Calculated properties

formula & symmetry & system & functional & remark & result \\
\hline
alpha-quartz SiO2 & P3221 & F on O's site next to interstitial F, charge 0, atom: Si with 1 F at 1.59 Å and 3 O at 1.60 Å, 1.6 Å from the defect & PBEsol ΔSCF on r2SCAN geometries & such values missed their lab check; the frozen core may make Si's shifts 10 to 20% too large & core-level Si 2p binding-energy shift (relative to the perfect crystal) 0.36 eV \\
amorphous InGaZnO4 & - & O atom (bonded to 2 In and 1 Ga; 3.55 Å from the defect) at an O vacancy holding one H (charge -1; as H on metal; the missing O was bonded to 2 In and 2 Zn; nearest metals In at 2.0 Å, Zn at 2.0 Å, In at 2.5 Å, Zn at 2.8 Å and Ga at 3.6 Å) & LAK on r2SCAN geometries & such values missed their lab check; a learned potential made the glass; it may ionize in a larger cell; metals trap two of the electrons, and in HSE06 such forms are almost never as stable as charge +1 & quadrupole coupling C_Q of ¹⁷O 3.80 MHz \\